First-principles data

monoclinic Si2GeN4 in P21/m, No. 11, under uniaxial strain of -1% in the [100] direction by DFT-PBE → hole mass (harmonic mean over directions) 1.095 m_e
monoclinic Mg2GeHfO6 in Cc, No. 9 by DFT (LDA) (remark: doubtful) → hole mass (harmonic mean over directions) 8.653 m_e
monoclinic SnGeSi2O8 in C2, No. 5, ε_biax = +2.4% in the (100) plane, all other strains zero by DFT (LDA) (remark: doubtful: it relaxed to a cell whose proportions differ from the given one's by over 8%) → hole mass (harmonic mean over directions) 3.010 m_e, energy relative to the unstrained cell 3.068 meV/atom, mean in-plane stress, positive in tension 1.530 GPa
Sr3SeTe2 in P-6m2 by DFT-r2SCAN → hole mass (harmonic mean over directions) 0.582 m_e
orthorhombic HfPbSiGeO8 in Imm2, No. 44 by WC → hole mass (harmonic mean over directions) 1.641 m_e
tetragonal HfZr2SnSe8 in I-4, No. 82 by DFT-PBE → hole mass (harmonic mean over directions) 0.376 m_e
GaAlN2 in Cm by DFT-PBEsol → hole mass (harmonic mean over directions) 0.574 m_e
orthorhombic Mg2Cd2SSeTe2 in Pmm2, No. 25, (001)-plane biaxial strain: +0.5% by DFT-r2SCAN (remark: doubtful) → hole mass (harmonic mean over directions) 0.372 m_e
24R-silicon carbide, under 16 GPa by GFN1-xTB (tight binding) → hole mass (harmonic mean over directions) 0.909 m_e [measured: SiC (4H, P63mc) at ambient pressure: hole mass 1 m_e (density-of-states)]
monoclinic ordered Ge0.5Si2.5N4 in Pm, No. 6, +1.12% shear deformation between [001] and [010] by GFN1-xTB (tight binding) → hole mass (harmonic mean over directions) 1.849 m_e, energy relative to the unstrained cell 0.287 meV/atom, shear stress 0.713 GPa
trigonal In2GaAlN4 in P3m1, No. 156 by DFT-PBEsol → hole mass (harmonic mean over directions) 0.267 m_e
orthorhombic KAgZrS3 in Cmcm, No. 63 by DFT-PBE (remark: doubtful) → hole mass (harmonic mean over directions) 0.572 m_e
chalcopyrite magnesium silicon nitride, under uniaxial strain of -1% in the [001] direction by revPBE (remark: doubtful: the differences between the cells may be largely numerical noise or rounding) → hole mass (harmonic mean over directions) 1.436 m_e
MgZn2O3 in Imm2 by vdW-DF-cx → hole mass (harmonic mean over directions) 0.669 m_e
h-boron nitride, (0001)-plane biaxial strain: -1.5% by DFT (LDA) (remark: doubtful) → hole mass (harmonic mean over directions) 0.902 m_e
trigonal ordered HfS1.6Se0.4 in P-3m1, No. 164 by DFT-PBEsol → hole mass (harmonic mean over directions) 0.305 m_e
GaAl2BN4 in Pm by DFT-PBE → hole mass (harmonic mean over directions) 0.692 m_e
wurtzite aluminum nitride, +3.6% shear deformation between [0001] and [11-20] by DFT-r2SCAN → hole mass (harmonic mean over directions) 0.728 m_e, energy relative to the unstrained cell 5.216 meV/atom, shear stress 4.462 GPa
Cs2AlGaS4 in C2, -1.2% biaxial strain in the (001) plane by rev-vdW-DF2 → hole mass (harmonic mean over directions) 1.988 m_e, energy relative to the unstrained cell 0.979 meV/atom, mean in-plane stress, positive in tension -0.433 GPa
orthorhombic Sn2ZrTiO6 in Pmm2, No. 25, under uniaxial strain of +1% in the [001] direction by optB88-vdW (remark: doubtful) → hole mass (harmonic mean over directions) 0.564 m_e
triclinic Hf2ZrSnO8 in P1, No. 1, under uniaxial strain of +0.8% in the [001] direction by DFT-PBEsol (remark: doubtful) → hole mass (harmonic mean over directions) 2.633 m_e
cubic ordered Sn0.75Si0.25C in P-43m, No. 215, ε_biax = +1% in the (001) plane, all other strains zero by DFT-PBE → hole mass (harmonic mean over directions) 0.503 m_e
rhombohedral MgZn5O6 in R3, No. 146 by BLYP → hole mass (harmonic mean over directions) 0.627 m_e
SnSSe, sheet, +2.4% uniaxial strain along a shortest lattice vector, other dimensions held by DFT-r2SCAN → hole mass (harmonic mean over directions) 0.424 m_e, energy relative to the unstrained cell 4.891 meV/atom, uniaxial stress, positive in tension 1.588 N/m